First-principles data

[HSE06 ΔSCF on r²SCAN+rVV10 geometries] (101)-oriented α-cristobalite SiO2 with a single-silanol surface concentration of 4.9 × 10¹⁴ cm⁻², Sb atom (in C10H28GeO2SbSi2; bonded to 2 Si and Ge) of the adsorbed product of the step O-Ge(OEt)3* + Sb(SiMe3)3 → O-Ge(OEt)2(Sb(SiMe3)2)* + SiMe3(OEt) (earlier: Ge(OEt)4 binds at O-H and loses OEt as EtOH), coverage 0.61 per nm² (remark: its lab check passed, but had no case like this; its calibration, in a metal, may not carry over; the product may have lower forms; less sure, as electrons probably drifted into a level that the hole pulls down): Sb 3d5/2 BE (vs. E_vac of the adsorbate-free surface, one-point calibration to experiment) = 534.07 eV